First-principles data

compound & symmetry & case & functional & remark & result \\
\hline
Si dangling bond (backed by two Si and one O) with As in place of the Si near the interface of SiO2 on Si0.75Ge0.25(001) strained to Si & - & within Si0.75Ge0.25, 0.8 Å from interface no. 2 & hybrid DFT (HSE06) & one site in one model & net spin polarization N↑ − N↓ in charge state 0 0.00 Bohr magnetons; closest-neighbor bond length of the As atom, to O, charge state 0 1.811 angstrom; Q(As) from IAO analysis, charge state 0 0.39 e \\
CCCHCCF* dissociating to CCCHCC* + F* on Al/Cu-terminated θ-CuAl2(101) & - & - & rev-vdW-DF2 & this method missed its lab check & E_a from the adsorbed reactant 0.43 eV \\
CuCl (bulk) & F-43m & etch reaction CuCl(s) + 2 NMe3(g) → CuCl(NMe3)2(g) & ωB97M-V//r2SCAN+rVV10 & only r2SCAN+rVV10 has a lab check's verdict & total reaction energy per atom removed 0.08 eV \\
the reactant complex of the gas-phase abstraction Mo(N(CH3)2)4 + CH3 → Mo(CH3NCH2)(N(CH3)2)3 + CH4 & - & doublet & ωB97X-D3(BJ) & - & entropy minus the summed entropies of the isolated reactants, all at 1 bar and 298 K -154.9 J/(mol K); additional inter-reactant Mo–C bond distance 2.14 angstrom; Mo-C Mayer bond order (extra bond between the reactants) 1.16; Hirshfeld charge of the first reactant fragment 0.18 e; excess of spin-up over spin-down electrons on the first reactant's atoms 0.99 \\
IrCp(CO)2 adsorbed on Ir(211) precovered with 7.7 CO per nm² & - & supercell area of 1.82 nm² & rev-vdW-DF2 & this method missed its lab check on clean surfaces; an adsorbate's ring lies on the surface, and has nearly left its metal; an adsorbed state may be short-lived; a pose with a barely broken bond is lower; it may split as it lands & coverage-induced change in adsorption energy from the clean surface (positive if weaker) 1.97 eV \\
BN & F-43m & C on B's site next to C on B's site, in its lowest form at each charge & DFT (r2SCAN) & the pair may not be bound; not checked against measurements & P_min (q = +2, E_F at VBM), lowest principal value of the elastic dipole tensor P_ij (P > 0 for expansion) -4.9 eV; middle principal elastic dipole moment at charge +2, Fermi level at VBM (sign convention: positive expands the crystal) -4.3 eV; P_1 in the +2 charge state for E_F = E_v (elastic dipole principal values ordered P_1 ≥ P_2 ≥ P_3, positive for dilatation of the crystal) -3.8 eV \\
monoclinic HfO2 & - & substitutional S impurity at the O site next to a substitutional Ca impurity at the Hf site (S_O–Ca_Hf), charge +2, on the O site with 3 Hf at 2.04 to 2.14 Å, atom: Ca with 6 O at 2.13 to 2.34 Å and 1 S at 2.82 Å, part of the defect & DFT (r2SCAN) & - & ground-state partial charge on calcium from Bader analysis 1.56 e \\
(-111)-oriented monoclinic ZrO2 after surface hydroxylation (4.5 × 10¹⁴ OH/cm² in bridging sites) & - & C atom (bonded to 3 H and N; C-N 1.42 Å) of intact adsorbed Ta(NMe2)5, at a coverage of 0.75/nm² & r2SCAN ΔSCF on r2SCAN+rVV10 geometries & its lab check passed, but had no case like this; at best metastable, as a reacted form is lower; a bond of the surface opens & C 1s BE (vs. E_vac of the adsorbate-free surface, one-point calibration to experiment) 289.79 eV \\